When a free-standing (101) film of 8 cation layers cut from polar orthorhombic (Pca21) HfO2 (polar axis c, with 5 H2O taken up on each face per 36 Å² cell) is calculated with r2SCAN on r2SCAN+rVV10 geometries (remark: not checked against measurements; some molecules are loosely bound and turn easily; sensitive to the arrangement of H), the vacuum level difference between the polar faces (positive minus negative) is -4.07 eV. When interstitial-type Ag defect near the boundary of non-crystalline Al2O3 on non-crystalline InGaZn4O7 (0.1 Å into the amorphous InGaZn4O7 from interface 1, bonded to 4 O at charge +3, bonded to 4 O + 1 Zn at charge +1, Fermi level at the VBM of amorphous InGaZn4O7, against fcc Ag) is calculated with HISS (remark: one site in one model; includes a wider rearrangement of the stack; the defect moves or rebonds away from this site; a hybrid's energy for a metal is a doubtful reference; not checked against measurements), the E_f (q = +1) is -0.99 eV. We ran RPBE//rev-vdW-DF2 on the reaction CH3CHCH2* → CH3CHCH* + H* on Rh(100) (remark: not checked against measurements) and found that its energy of reaction with all species adsorbed separately is -0.05 eV. We ran transition-state theory on RPBE//r2SCAN+rVV10 on the etch step CHF3(g) → CF2 (near the surface, with no covalent bond to it) + F (on 2 Zr) + H (on 1 O) (CHF3 breaking its C-F bond) on pristine monoclinic ZrO2(001) (cell area 1.07 nm²) (remark: not checked against measurements; other bonds change too; the surface is metastable, as it has a lower form) and found that its log10 r (r in s⁻¹ per free site) from the gas phase at 1 Torr, 25 °C is -13.9, its log10 r (r in s⁻¹ per free site) from the gas phase at 1 Torr, 250 °C is -7.2 and its log10 r (r in s⁻¹ per free site) from the gas phase at 1 Torr, 600 °C is -3.4. When a surface O atom (bonded to Si, and to Ga of the adsorbate; 0.4 Å below the adsorbate-free surface's top heavy atom) beside the adsorbed product of the step O-GaMe2* + NH3 → O-GaMe(NH2)* + CH4 (earlier: GaMe3 binds at O-H and loses Me as CH4) on hydroxylated α-cristobalite SiO2(101) (single silanols, 4.9 OH/nm²) (coverage = 0.61/nm2) is calculated with r2SCAN on r2SCAN+rVV10 geometries (remark: the product may have lower forms), the net Bader charge of the oxygen atom in the ground state is -1.50 e and the Bader charge on O in the core-hole state, including the charge of the hole is -0.85 e. When Ga on Al's site next to Zr on Al's site in wurtzite AlN in P63mc (charge +1, atom: Ga with 4 N at 1.93 to 1.97 Å, part of the defect) is calculated with HSE06 ΔSCF on r2SCAN geometries (remark: such values missed their lab check, which had only other elements), the Ga 2p core-level shift with respect to Ga_Al in the 0 charge state is 0.56 eV. We ran optB86b-vdW on r2SCAN geometries on tin diffusion via vacancies in ZrSi2 in Cmcm (Si-site substitution with a V_Si partner, c < a < b setting) (remark: not checked against measurements) and found that its vacancy–solute binding energy, positive for attraction is 0.04 eV. We ran r2SCAN+rVV10 on a single Fe adatom on monolayer WS2 and found that its closest S separation at the energetically most favourable adsorption site is 2.14 angstrom, its Δz from the clean surface's topmost atom, at the most stable binding site is 1.01 angstrom, its Bader charge at the most stable site is 0.66 e and its adatom spin moment magnitude (Hirshfeld) at the preferred adsorption site is 2.27 Bohr magnetons. When P on Ge's site next to a vacancy of Si in zinc-blende SiGe in F-43m (an ordered alloy, net spin 0 μB at charge +1 and 1 μB at charge 0) is calculated with HISS (remark: the carrier changes its orbital on the way; other motions may carry the capture; such barriers missed their lab check, and real ones can be far lower), the Marcus electron-capture barrier, q = +1 is 1.53 eV. When an O atom (neighbours Zn at 1.90 Å (which has 4 O), Zn at 2.01 Å (5 O), In at 2.06 Å (5 O); 3.16 Å from the defect) at an O vacancy holding one H (charge -1; as H on metal; the missing O was bonded to 3 In and 1 Zn; nearest metals Zn at 1.7 Å, In at 1.9 Å, In at 2.7 Å, Zn at 3.1 Å and In at 3.2 Å) in amorphous In-Ga-Zn-O (In:Ga:Zn = 5:1:6) is calculated with r2SCAN (remark: such values missed their lab check; a learned potential made the glass; metals trap two of the electrons, and in HSE06 such forms are almost never as stable as charge +1), the NQCC C_Q for ¹⁷O is -2.88 MHz and the ηQ is 0.78. When Zn-on-Si substitutional defect near the amorphous SiO2/amorphous InGaZnO4 heterointerface (interface 1, depth 5.3 Å into a-SiO2, 4 oxygen neighbors) is calculated with TASK (remark: one site in one model; a metastable level in HSE06; the same calculation in HSE06 missed its lab check), the defect level (-1/-2) above EV of a-InGaZnO4 is 1.72 eV. When the reaction Al(CH3CH(CH2)CH3)(Me-amd)* → Al(CH3CH(CH2)CH3)* + Me-amd* on Al-terminated Ni2Al3(10-11) (Me-amd: N,N'-dimethylacetamidinate) is calculated with r2SCAN+rVV10//rev-vdW-DF2 (remark: the same calculation in rev-vdW-DF2 missed its lab check; DFT didn't follow the whole path), the transition-state energy relative to the adsorbed reactant is 0.93 eV.